DFT results

Compound & Symmetry & Case & Functional & Remark & Result \\
\hline
PbCs2SbH(010) surface & No. 11 & 11.6 Å film & HISS & - & electron affinity (EA) 2.7 eV \\
Zn2PdBa & No. 63 & - & SevenNet-0 (machine-learned potential) & doubtful: it relaxed to a cell whose proportions differ from the given one's by over 8% & softest optical mode frequency at q = 0 (negative if unstable) 34.36 cm⁻¹ \\
TiZr2C2 & No. 12 & - & LDA & - & N(E) within ~0.2 eV of EF 0.445 states/eV per atom \\
Fe2GeO5(010) surface & No. 63 & 9.8 Å film & HSE06 & doubtful & calculated bandgap energy 1.7 eV \\